DFT results

Crystal	Symmetry	System	Method	Remark	Result
monoclinic hafnium oxide	P2_1/c	Ni_{Hf}, N↑ − N↓ equivalent to 2 μB at q = 0 and 1 μB at q = -1	HSE06	the spin is unsure; from an extrapolated curve; such values missed their lab check	relaxation energy in charge state 0, from the equilibrium geometry of charge state -1 1.19 eV; S (q = 0, from the q = -1 geometry) 38
wurtzite zinc oxide	P6_3mc	Mn_{Zn}, N↑ − N↓ equivalent to 4 μB at q = +1 and 5 μB at q = 0	r2SCAN	from an extrapolated curve; such values missed their lab check	relaxation energy in charge state +1, from the equilibrium geometry of charge state 0 0.73 eV; S (q = +1, from the q = 0 geometry) 18
α-quartz silica	P3_221	O_{i}, spin magnetic moments of 1 and 0 μB in charge states -1 and -2, respectively, metastable in charge state -1	DD-r2SCAN	such values missed their lab check	relaxation energy in charge state -1, from the equilibrium geometry of charge state -2 2.07 eV; S (q = -1, from the q = -2 geometry) 54; ħΩ (charge -1, -1/-2 configuration coordinate) 34 meV; relaxation energy in charge state -2, from the equilibrium geometry of charge state -1 2.34 eV; S (q = -2, from the q = -1 geometry) 59; ħΩ (charge -2, -1/-2 configuration coordinate) 36 meV
β-silicon nitride	-	N_{i}, spin magnetic moments of 1 and 0 μB in charge states 0 and -1, respectively, metastable in charge state -1	HISS	such values missed their lab check	relaxation energy in charge state 0, from the equilibrium geometry of charge state -1 1.07 eV; S (q = 0, from the q = -1 geometry) 12; ħΩ (charge 0, 0/-1 configuration coordinate) 85 meV; relaxation energy in charge state -1, from the equilibrium geometry of charge state 0 1.04 eV; S (q = -1, from the q = 0 geometry) 12; ħΩ (charge -1, 0/-1 configuration coordinate) 81 meV
alpha-alumina	R-3c	S_{O}, spin magnetic moments of 1 and 0 μB in charge states +3 and +2, respectively, metastable in charge state +2	r2SCAN	it has rearranged away from the named sites; one charge is never the lowest (negative U); such values missed their lab check	relaxation energy in charge state +3, from the equilibrium geometry of charge state +2 1.50 eV; relaxation energy in charge state +2, from the equilibrium geometry of charge state +3 2.71 eV
4H-silicon carbide	-	Cl_{C}, C_h site, net magnetic moment 1 μB when the charge is 0 and 0 μB when it is -1	r2SCAN	such values missed their lab check	relaxation energy in charge state 0, from the equilibrium geometry of charge state -1 0.51 eV; S (q = 0, from the q = -1 geometry) 8.0; ħΩ (charge 0, 0/-1 configuration coordinate) 58 meV; relaxation energy in charge state -1, from the equilibrium geometry of charge state 0 0.42 eV; S (q = -1, from the q = 0 geometry) 6.3; ħΩ (charge -1, 0/-1 configuration coordinate) 58 meV
beta-Ga2O3	C2/m	interstitial C, net spin 1 μB at charge +3 and 0 μB at charge +2, in a metastable form at charge +3	r2SCAN	one charge is never the lowest (negative U); such values missed their lab check	relaxation energy in charge state +2, from the equilibrium geometry of charge state +3 2.12 eV
hexagonal gallium nitride	-	Na_{Ga}, N↑ − N↓ equivalent to 1 μB at q = -1 and 0 μB at q = -2	HISS	such values missed their lab check	relaxation energy in charge state -1, from the equilibrium geometry of charge state -2 0.68 eV; S (q = -1, from the q = -2 geometry) 16; ħΩ (charge -1, -1/-2 configuration coordinate) 38 meV; relaxation energy in charge state -2, from the equilibrium geometry of charge state -1 0.75 eV; S (q = -2, from the q = -1 geometry) 16; ħΩ (charge -2, -1/-2 configuration coordinate) 41 meV
monoclinic ZrO2	P21/c	vacancy of Zr, net spin 0 μB at charge 0 and 1 μB at charge -1	HSE06	a lower electronic state was found; such values missed their lab check	relaxation energy in charge state 0, from the equilibrium geometry of charge state -1 2.35 eV
hexagonal lanthanum oxide	P-3m1	V_{O}, O site with La coordination number 6 and average bond distance 2.73 Å, supercell moment 0 μB for charge 0, 1 μB for charge -1	HISS	one charge is never the lowest (negative U); from an extrapolated curve; such values missed their lab check	relaxation energy in charge state -1, from the equilibrium geometry of charge state 0 0.90 eV; S (q = -1, from the q = 0 geometry) 26
IGZO (InGaZnO4)	P2/m	vanadium on the gallium site, ordered cations, spin moment of 0 μB in the +2 charge state and 1 μB in the +1 charge state	HSE06	such values missed their lab check	relaxation energy in charge state +2, from the equilibrium geometry of charge state +1 1.11 eV; S (q = +2, from the q = +1 geometry) 27; ħΩ (charge +2, +2/+1 configuration coordinate) 36 meV; relaxation energy in charge state +1, from the equilibrium geometry of charge state +2 1.22 eV; S (q = +1, from the q = +2 geometry) 32; ħΩ (charge +1, +2/+1 configuration coordinate) 34 meV
diamond cubic silicon	-	V_{Si}-B_{Si} pair, N↑ − N↓ equivalent to 0 μB at q = +1 and 1 μB at q = 0	HISS	such values missed their lab check	relaxation energy in charge state +1, from the equilibrium geometry of charge state 0 0.22 eV; S (q = +1, from the q = 0 geometry) 16; ħΩ (charge +1, +1/0 configuration coordinate) 14 meV; relaxation energy in charge state 0, from the equilibrium geometry of charge state +1 0.10 eV; S (q = 0, from the q = +1 geometry) 7.6; ħΩ (charge 0, +1/0 configuration coordinate) 13 meV
diamond-cubic germanium	Fd-3m	Au_{Ge}, N↑ − N↓ equivalent to 0 μB at q = -1 and 1 μB at q = -2	DD-r2SCAN	the spin is unsure; such values missed their lab check	relaxation energy in charge state -1, from the equilibrium geometry of charge state -2 0.07 eV; S (q = -1, from the q = -2 geometry) 6.2; ħΩ (charge -1, -1/-2 configuration coordinate) 11 meV; relaxation energy in charge state -2, from the equilibrium geometry of charge state -1 0.08 eV; S (q = -2, from the q = -1 geometry) 6.8; ħΩ (charge -2, -1/-2 configuration coordinate) 11 meV
hafnium silicate (HfSiO4)	I4_1/amd	V_{Si}, spin magnetic moments of 4 and 3 μB in charge states +2 and +1, respectively, metastable in charge state +1	HSE06	the same atoms are lower as another defect; such values missed their lab check	relaxation energy in charge state +2, from the equilibrium geometry of charge state +1 1.10 eV; S (q = +2, from the q = +1 geometry) 31; ħΩ (charge +2, +2/+1 configuration coordinate) 29 meV; relaxation energy in charge state +1, from the equilibrium geometry of charge state +2 1.16 eV; S (q = +1, from the q = +2 geometry) 30; ħΩ (charge +1, +2/+1 configuration coordinate) 32 meV
cubic gallium arsenide	-	Hf_{Ga}, N↑ − N↓ equivalent to 0 μB at q = +1 and 1 μB at q = 0	HSE06	such values missed their lab check	relaxation energy in charge state +1, from the equilibrium geometry of charge state 0 0.08 eV; S (q = +1, from the q = 0 geometry) 3.9; ħΩ (charge +1, +1/0 configuration coordinate) 18 meV; relaxation energy in charge state 0, from the equilibrium geometry of charge state +1 0.08 eV; S (q = 0, from the q = +1 geometry) 3.8; ħΩ (charge 0, +1/0 configuration coordinate) 18 meV
zinc-blende SiGe	-	Pt_{Si}, ordered alloy, total magnetic moment 1 μB for q = -1 and 0 μB for q = -2	r2SCAN	the same atoms are lower as another defect; the spin is unsure; one charge would lose its carrier to a band; such values missed their lab check	relaxation energy in charge state -1, from the equilibrium geometry of charge state -2 0.08 eV; S (q = -1, from the q = -2 geometry) 7.0; ħΩ (charge -1, -1/-2 configuration coordinate) 11 meV; relaxation energy in charge state -2, from the equilibrium geometry of charge state -1 0.09 eV; S (q = -2, from the q = -1 geometry) 9.5; ħΩ (charge -2, -1/-2 configuration coordinate) 9 meV